Simulation summary

| Compound | Space group | Case | Functional | Remark | Result |
|---|---|---|---|---|---|
| orthorhombic TlO4Cl(0 0 1) surface | - | d_slab = 11.2 Å | DFT-PBEsol | - | calculated band gap 4.79 eV |
| HfTi4C2N3 | C2/m | neutral N antisite on the C site (NC), 30-atom supercell, referenced to the pure elements | DFT-PBEsol | - | formation energy -1.81 eV |
| KGeH3 | P21/m | Sb substituting for Ge, 1 in 6 | DFT (r2SCAN) | - | largest spin moment on one atom 0.198 μB |
| Li3Hg2In3Se3S5 | P1 | - | HISS | - | calculated band gap 2.55 eV |
| lanthanum copper antimonide (La3Cu3Sb4) | I-43d | Y incorporated on the La sublattice (YLa), 1-in-12 replacement | hybrid DFT (HSE06) | - | calculated widest gap near the Fermi level 0.518 eV; calculated gap between filled and empty levels 0.518 eV |
| tantalum silicide (TaSi2) | P3112 | Au incorporated on the Ta sublattice (AuTa), 1-in-9 replacement | SevenNet-0 (machine-learned potential) | - | substitution energy 2.86 eV |
| scandium zirconium nitride (Sc3Zr5N8) | R-3m | neutral vacancy on the Sc sublattice (VSc), 32-atom host supercell | DFT (r2SCAN) | - | mean outward shift of the defect site's first shell of neighbours 0.120 Å; largest shift of a host atom 0.131 Å |
| Pt2SSe3 | Pm | sheet, 1 layer | HSE06+D3 | doubtful | electron affinity 4.37 eV |
| calcium lanthanum titanium oxide (CaLaTi2O6) | R32 | neutral vacancy on the Ti sublattice (VTi), 40-atom supercell, referenced to the pure elements | hybrid DFT (HSE06) | doubtful: it includes the strain energy of another functional's geometry | formation energy 2.39 eV |
| potassium lithium zinc telluride (KLiZnTe2) | I-4m2 | neutral Li self-interstitial (Li_i), 25-atom supercell, referenced to the pure elements | r²SCAN+D3(BJ) | - | formation energy 1.13 eV |
| Zn4SeTe3 | P-43m | - | RS-DDH | - | calculated widest gap near the Fermi level 1.983 eV; calculated gap between filled and empty levels 1.983 eV |
| MnPdAl2 | P4/mmm | neutral Al-on-Mn antisite, 32-atom cell | DFT (r2SCAN) | - | mean outward shift of the defect site's first shell of neighbours 0.011 Å; largest shift of a host atom 0.128 Å |
| hafnium zirconium selenide (Hf2ZrSe6) | - | 2D sheet | DFT (r2SCAN) | - | lattice constant a 3.783 Å; lattice constant b 19.64 Å; height between the outermost atoms 3.115 Å |
| Ge3O4 | Pbam | (010) surface, 8.4 Å film | DFT (r2SCAN) | - | calculated band gap 2.26 eV |
| MoPt intermetallic | Pmma | - | TPSS | - | density of states within about 0.4 eV of the Fermi level 0.677 states/eV per atom |
| ZrGeO4 | I41/amd | (110) surface, 7.1 Å film | hybrid DFT (HSE06) | - | ionization energy 8.79 eV |
| HfZr2CN2 | I4/mmm | Si incorporated on the C sublattice (SiC), 1-in-5 replacement | rev-vdW-DF2 | doubtful: it includes the strain energy of another functional's geometry | substitution energy 3.73 eV |
| Ti3Ni2Au3 intermetallic | P-62m | Hg incorporated on the Au sublattice (HgAu), 1-in-9 replacement | rev-vdW-DF2 | - | density of states within about 0.4 eV of the Fermi level 0.934 states/eV per atom |
| calcium yttrium oxide (CaY2O4) | Fd-3m | - | DFT-PBEsol | - | calculated band gap 4.19 eV |
| TaW3 | Immm | (010) surface, 9.0 Å film | DFT (r2SCAN) | - | density of states within about 0.2 eV of the Fermi level 0.644 states/eV per atom |
| yttrium tungsten nitride (YWN3) | Pmc21 | (0 1 0)-oriented surface, d_slab = 5.9 Å | TASK | - | electron affinity 2.99 eV |
| Sr3Pt4Ga7 intermetallic | P-1 | neutral vacancy on the Pt sublattice (VPt) (5-fold site), 28-atom host supercell | DFT-PBEsol | - | density of states within about 0.4 eV of the Fermi level 0.439 states/eV per atom |
| HfZrS6 | - | sheet | DFT (LDA) | doubtful | ionization energy 6.05 eV |
| magnesium cadmium selenide (MgCd4Se5) | Cm | (0 1 0)-oriented surface, d_slab = 6.4 Å | vdW-DF-cx | - | electron affinity 3.88 eV |